| Crystal | Space group | System | Method | Remark | Result |
|---|---|---|---|---|---|
| ferroelectric orthorhombic ZrO₂ | - | yttrium replacing zirconium (YZr) | r²SCAN with HSE06 band edges | - | spectral width of the emission at room temperature (e⁻ capture, initial q = 0) 0.64 eV |
| PtIn6Ge2O9 | Fm-3m | Cr on Pt's site | r²SCAN with HSE06 band edges | - | spectral width of the emission at room temperature (e⁻ capture, initial q = 0) 0.39 eV |
| MgZnSe₂ | P3m1 | zinc-on-selenium antisite defect (ZnSe), Wyck. 1a, frac. coords. 0 0 0.62 | r²SCAN+rVV10 with HSE06 band edges | further charges may be stable | emission linewidth at room temperature for hole capture by the +1 charge state 0.43 eV |
| Ba₆SrZr(BO₃)₆ | R3̄ | barium monovacancy (VBa) | r²SCAN with HSE06 band edges | further charges may be stable | spectral width of the emission at room temperature (e⁻ capture, initial q = -1) 0.78 eV |
| BiMgVO5 | P21/c | Al on Mg's site | r²SCAN with HSE06 band edges | further charges may be stable | emission linewidth at room temperature for hole capture by the 0 charge state 0.68 eV |
| CaTe₂ | Pa3̄ | arsenic replacing tellurium (AsTe) | r²SCAN+rVV10 with HSE06 band edges | - | spectral width of the emission at room temperature (e⁻ capture, initial q = 0) 0.41 eV |
| ilmenite MgTiO₃ | - | interstitial magnesium (Mgᵢ) | r²SCAN with HSE06 band edges | further charges may be stable | emission linewidth at room temperature for hole capture by the 0 charge state 0.48 eV |
| BaTi₂F₁₀ | C2/c | gallium replacing titanium (GaTi) | r²SCAN with HSE06 band edges | - | spectral width of the emission at room temperature (e⁻ capture, initial q = 0) 0.95 eV |